1. S (P3121), (0001) surface: r2SCAN+D4 surface formation energy 0.40 J m⁻²
2. C1 Ti8(111) (Fm3̄m): DFT (r2SCAN) surface formation energy 1.96 J m⁻²
3. LiMgCr6GaC3 (P3m1), (0001) surface: DFT (r2SCAN) surface formation energy 0.70 J m⁻²
4. Br6 Cl3 Cs3 Sb2(0001) (P3̄m1): r2SCAN+rVV10 surface formation energy 0.14 J m⁻²
5. Co4Si7 (R-3m), (01-15) surface, no spin: DFT (r2SCAN) surface formation energy 1.60 J m⁻²
6. NbNiSi (P-62m), (21-31) surface, no spin: DFT (r2SCAN) surface formation energy 2.43 J m⁻²
7. Mo3B (Cmcm), (010) surface: DFT (r2SCAN) surface formation energy 2.92 J m⁻²
8. Cr1 Mn3 Ti1 Zr1(112̄3) (P6₃mc): DFT (r2SCAN) surface formation energy 2.06 J m⁻²
9. AgCu2AsS4 (I-4), (112) surface: DFT (r2SCAN) (remark: may be polar) surface formation energy 0.34 J m⁻²
10. Fr3RbPt2BiSb3 (Pm), (100) surface: r2SCAN+rVV10 (remark: may be polar) surface formation energy 0.34 J m⁻²
11. Sr2CdO2I2 (P21/c), (011) surface: r2SCAN+rVV10 surface formation energy 0.51 J m⁻²
12. cadmium(II) telluride (CdTe) (Pa3̄), (100) surface: r2SCAN+rVV10 surface formation energy 0.36 J m⁻²
13. NaFeO2 (P41212), (101) surface: DFT (r2SCAN) (remark: may be polar) surface formation energy 1.04 J m⁻²
14. Ba3Sn4Ge2 (P3m1), (01-13) surface: DFT (r2SCAN) surface formation energy 0.50 J m⁻²
15. Bi1 K1 O6 Os1 Sc1(0001) (R3): DFT (r2SCAN) (remark: may be polar) surface formation energy 1.24 J m⁻²
16. Ga8 Mn3 Pd1(110) (P4/mmm): DFT (r2SCAN) surface formation energy 1.07 J m⁻²
17. α-NiS (P63/mmc), (10-11) surface: DFT (r2SCAN) surface formation energy 0.87 J m⁻²
18. As1 Na1 Sr1(111) (P4/nmm): DFT (r2SCAN) surface formation energy 0.57 J m⁻²
19. La3 Mg4 O21 Sb5(120) (P1): r2SCAN+U surface formation energy 1.36 J m⁻²
20. Co8 Sc5 Sn3(100) (Pm3̄m): DFT (r2SCAN) surface formation energy 1.77 J m⁻²
21. Sc2Mn3Fe (P63/mmc), (10-12) surface: DFT (PBEsol) surface formation energy 2.53 J m⁻²
22. pure-silica chabazite (silicon(IV) oxide) (R3̄m), (112̄0) surface: r2SCAN+rVV10 (remark: perhaps lowered by a distortion) surface formation energy 0.94 J m⁻² [measured: SiO2 (quartz, P3121): surface energy 0.76 J/m² (single crystal, (11-20) face, 298 K, double cantilever cleavage)]
23. Mn5 Pd1 Pt4(110) (C2/m): DFT (r2SCAN) surface formation energy 2.08 J m⁻²
24. Li2 O6 Ru1 V1(111) (Pc): DFT (r2SCAN) (remark: may be polar) surface formation energy 1.04 J m⁻²